| formula | symmetry | case | functional | result |
|---|---|---|---|---|
| sodalite-type magnesium oxide | - | - | SevenNet-l3i5 (machine-learned potential) | energy per atom referenced to the P63/mmc structure 89.83 meV/atom |
| Sr3Ru2O5Br2 | I4/mmm | +3% biaxial (001) strain at constant perpendicular cell length | PET-OMAD-S (machine-learned potential) | total energy per atom referenced to zero strain 11.55 meV/atom; direction-averaged in-plane stress σ_ip (positive for tension) 3.344 GPa |